Computed values

Formula, Case, Theory, Remark, Bond length I-Cu (to the surface) [Å], Height above the adsorbate-free surface's top heavy atom [Å]
bare Cu2O(111), "I atom (bonded to Cu of the surface) of reacted SiH2I2 (split into H2ISi (on Cu and O) and I (on Cu)), coverage 0.81 per nm²", r2SCAN+rVV10, "another termination may be more stable; the surface is metastable, as it has a lower form; includes a rearrangement of the slab; other products may be lower", 2.41, 1.7